1. Cr3WMo2N6 [Cm], -2% uniaxial strain along [010]: PBEsol cell volume per atom 9 Å3/atom